DFT results

Within PBE, Fe2Si in P-3m1 is found to have an a-axis length of 3.942 Å, a c lattice constant of 4.852 Å, a density ρ of 7.111 g/cc, a ⟨d_NN⟩ of 2.392 Å and a minimum distance between any two atoms of 2.375 Å. In experiments on it, a = 4.05, c = 5.09 Å (hexagonal). In experiments on Fe2Si (phase not stated), the density is 7 g/cm³. Within PET-MAD-S 1.6 (machine-learned potential), monoclinic ordered Ta0.5Nb0.5Ga3 in C2/m is found to have a ΔE_f of -0.28 eV/atom. γ-Fe2SiO4 in Fd-3m was studied in LDA, where its ΔE_f equals -1.97 eV/atom. When it is measured, the formation enthalpy is -350 kcal/mol (spinel, 298 K). The (101) surface of φ-AgIn2 in I4/mcm (4.5 Å film) was studied in PBEsol (remark: doubtful: it includes the strain energy of another functional's geometry), where its surface energy per unit area equals 0.74 J/m2. An arsenic dopant on a selenium site (As_Se) in rhombohedral BiSbSeTe2 in R3m (1 out of 7) was studied in rVV10 (remark: doubtful: it includes the strain energy of another functional's geometry), where its substitution energy E_sub equals 1.33 eV. A (11-20)-oriented surface of trigonal Sn2PbSeTe2 in P3m1 (slab thickness = 4.4 Å) was studied in PBEsol, where its ⟨d_NN⟩ equals 2.846 Å, its vertical distance between the film's topmost and bottommost nuclei equals 2.210 Å and its minimum distance between any two atoms equals 2.729 Å. V substituting for W (site 1 of 2) in MgZnW2O8 in P2 (1 in 8) was studied in optB88-vdW, where its total spin magnetic moment of the cell equals 0.999 μB and its maximum spin magnetic moment on a single atom equals 0.175 μB. tetragonal Co3Ni in P4/mmm was studied in MEAM (force field), where its compression modulus equals 199 GPa. A neutral tungsten self-interstitial (W_i) in W (supercell of 32 atoms) was studied in PBE, where its average DOS within approximately ±0.4 eV of the Fermi level equals 0.545 states/eV per atom. A (10-10)-oriented surface of rhombohedral Mo3CP2 in R32 (slab thickness = 4.7 Å) was studied in MACE-MPA-0 (machine-learned potential), where its surface energy per unit area equals 1.94 J/m2. A neutral copper interstitial defect (Cu_i) in trigonal Sc2InGaO6 in P-3m1 (pure-element reservoirs, 30-atom supercell) was studied in PBE (remark: doubtful: it includes the strain energy of another functional's geometry), where its formation enthalpy equals 2.48 eV. orthorhombic LaMnSi2 in Cmcm was studied in r2SCAN+rVV10 (remark: doubtful: it includes the strain energy of another functional's geometry), where its ΔE_f equals -0.64 eV/atom.